Calculations on ThOsIrSiP (P4/nmm) with DFT-r2SCAN yield a volume of 17.2 Å³ per atom.